Computed values

C (Fd-3m, no. 227), under a constant hydrostatic pressure of 4 GPa, in tension along [100], other stresses relaxed, stress and strain counted from the hydrostatic state by RPBE -> true tensile stress (at 15% tensile strain) 129.7 GPa, true tensile stress (at 17.5% tensile strain) 145.5 GPa, true tensile stress (at 20% tensile strain) 159.1 GPa, true tensile stress (at 22.5% tensile strain) 171.0 GPa, true tensile stress (at 25% tensile strain) 181.1 GPa, true tensile stress (at 27.5% tensile strain) 189.4 GPa
C1 Si1 (P6_3mc, no. 186), 4H polytype, in tension along [10-11], other stresses relaxed by RPBE -> true tensile stress (at 15% tensile strain) 44.8 GPa, true tensile stress (at 17.5% tensile strain) 47.7 GPa, true tensile stress (at 18.5% tensile strain) 47.9 GPa, true tensile stress (at 20% tensile strain) 47.3 GPa, true tensile stress (at 22.5% tensile strain) 36.7 GPa